Formula, Symmetry, Case, Functional, Remark, Density of electronic states g(E) within roughly 0.2 eV on either side of the Fermi level [states/eV per atom]
HfTiNbSi6, "Imm2, No. 44", "(110) surface, 4.6 Å slab", PBEsol, doubtful, 0.537
Pd4Ge, Cmmm, "(100) surface, 4.0 Å film", r2SCAN, doubtful, 0.536